DFT results

According to r²SCAN+rVV10, Mg20Sb13 [C2/m] (remark: the magnetic order is undecided) has a maximum on-site magnetic moment of 0.09 μ_B, a saturation magnetization of 0.01 T and a Fermi-level spin polarization magnitude of 14 %. According to r²SCAN+U, IrNiBa2O6 [P3m1] (remark: the magnetic order is undecided) has a maximum on-site magnetic moment of 1.75 μ_B, a saturation magnetization of 0.18 T, a Fermi-level spin polarization magnitude of 3 % and a lowest energy among non-FM spin configurations, referenced to FM of -5 meV per magnetic atom. According to DFT-PBEsol, Ru2Sr7O12 [Pbam] has a maximum on-site magnetic moment of 1.41 μ_B, a saturation magnetization of 0.00 T and a lowest energy among non-FM spin configurations, referenced to FM of -51 meV per magnetic atom. According to DFT-r2SCAN, Sc15Fe7TlGeS32 [Cm] has a maximum on-site magnetic moment of 3.35 μ_B, a saturation magnetization of 0.04 T and a lowest energy among non-FM spin configurations, referenced to FM of -15 meV per magnetic atom.